formula  symmetry  theory  remark  result
monoclinic barium aluminum oxide (Ba2Al2O5)  C2/m  SevenNet-l3i5 (machine-learned potential)  -  shear modulus (Hill average) 56.33 GPa; Young's modulus (Hill average) 142.3 GPa; Poisson's ratio (Hill average) 0.263; longitudinal speed of sound in a polycrystal 5.816 km/s; transverse speed of sound in a polycrystal 3.298 km/s; elastic Debye temperature 447.1 K
rhombohedral Mg3 Se2 Te2 Zn1  R3m  PET-OMat-S (machine-learned potential)  -  shear modulus (Hill average) 15.54 GPa; Young's modulus (Hill average) 41.32 GPa; elastic constant C11 65.69 GPa; elastic constant C12 30.39 GPa; elastic constant C13 25.67 GPa; elastic constant C33 69.46 GPa
Hf4Au4In3Ga  P-43m  MACE-MPA-0 (machine-learned potential)  -  shear modulus (Hill average) 38.16 GPa; Young's modulus (Hill average) 101.9 GPa; highest zone-centre vibration of the computed cell 157.6 cm⁻¹; energy of mixing from HfAuIn and HfAuGa in the F-43m structure 8.277 meV/atom; Poisson's ratio (Hill average) 0.335; longitudinal speed of sound in a polycrystal 3.593 km/s
monoclinic calcium arsenide (CaAs2)  P2_1/m  DFT (r2SCAN)  doubtful: differences from other cells or methods may come from unequal k-meshes, smearings or other settings  shear modulus (Hill average) 32.24 GPa; Young's modulus (Hill average) 79.82 GPa